First-principles data

compound	space group	system	method	remark	surface energy [J/m²]	experiment
NbMo(110) surface	#221	11.4 Å film	PET-OMat-S (machine-learned potential)	-	2.53	-
Be3Zn3S4Se2	Cm	(010) surface, 16.8 Å film	DFT-PBEsol	doubtful: it includes the strain energy of another functional's geometry	0.66	-
Nb₄Ta₂C₃(100) surface	#12	8.1 Å film	DFT-PBE	-	3.47	-
ordered Ga₀.₂Al₀.₈As(100) surface	#82	18.0 Å film	DFT-r2SCAN	doubtful: it includes the strain energy of another functional's geometry	1.47	-
Fe₃PtNi₂(100) surface	#65	3.7 Å film	DFT (LDA)	doubtful: it includes the strain energy of another functional's geometry	3.10	-
VWC(100) surface	#31	5.9 Å film	PET-OMAD-S (machine-learned potential)	-	3.63	-
LuF₃(101̄0) surface	#164	13.4 Å film	PET-OMat-S (machine-learned potential)	-	0.33	-
LuNbO4	P21	(001) surface, 16.0 Å film	MACE-MPA-0 (machine-learned potential)	-	1.94	-
t-ZrO₂(100) surface	-	7.2 Å film	DFT-PBEsol	doubtful: it includes the strain energy of another functional's geometry	1.07	ZrO2 (tetragonal, P42/nmc): mean surface energy 0.9 J/m² (powder, nanostructure, surface enthalpy, nanocrystalline, area from XRD crystallite size, oxide melt solution calorimetry)
Sr2F3Cl	R3m	(11-20) surface, 6.3 Å film	DFT-PBE	-	0.45	-
VCrAs₂(010) surface	#26	12.3 Å film	DFT-PBEsol	-	2.45	-
LaSi₂TaO₈(100) surface	#119	6.9 Å film	SevenNet-0 (machine-learned potential)	-	0.41	-
In₂GaP₃(010) surface	#44	12.1 Å film	MACE-MPA-0+D3(BJ) (machine-learned potential)	-	0.84	-
Zn₂SiO₄(010) surface	#55	4.7 Å film	r2SCAN+D3(BJ)	-	1.47	-
NiB(001) surface	#63	8.9 Å film	DFT-PBE	-	2.49	-
CuO(101) surface	#131	5.0 Å film	rev-vdW-DF2	doubtful: it includes the strain energy of another functional's geometry	0.74	-
BaAl4	I4/mmm	(100) surface, 18.1 Å film	DFT-PBEsol	-	0.87	-
ordered NbAs₀.₅P₀.₅(010) surface	#44	6.9 Å film	optB88-vdW	doubtful: it includes the strain energy of another functional's geometry	2.50	-
rock-salt CaO(110) surface	-	13.3 Å film	DFT (LDA)	-	1.78	CaO (Fm-3m): mean surface energy 1.37 J/m² (296 K, surface enthalpy from heat of dissolution of powder, heat of solution calorimetry)
HfTa₂Mo₂C₅(110) surface	#12	11.9 Å film	DFT-PBE	-	2.83	-
AlInO₃(112̄0) surface	#161	5.2 Å film	DFT-PBEsol	-	1.30	-
ordered Hf₀.₅Zr₀.₅O₂(010) surface	#65	13.8 Å film	revPBE	doubtful: it includes the strain energy of another functional's geometry	0.70	-
HfGeN₂O(010) surface	#9	9.3 Å film	TPSS	doubtful: it includes the strain energy of another functional's geometry	1.35	-
Na₃Sn(100) surface	#139	7.2 Å film	PET-OMAD-S (machine-learned potential)	-	0.29	-